{"formula": "Cs4I3Cl", "sg": "P4/mmm", "xc": "a learned potential, Reuss's bound at 300 K, on a structure that the potential relaxed and DFT didn't", "Reuss-averaged bulk modulus B_R at 300 K (ML potential) [GPa]": 13.2}
{"formula": "Rb2NaBiCl6", "sg": "Fm-3m", "xc": "HSE06", "calculated energy gap [eV]": 4.71}
{"formula": "YRh3Se", "sg": "Pm-3m", "case": "no spin", "xc": "r2SCAN", "mean atomic volume [A^3/atom]": 19.2}
{"formula": "Ba2GdCl7", "sg": "P21/c", "xc": "r2SCAN+rVV10", "mean atomic volume [A^3/atom]": 27.7}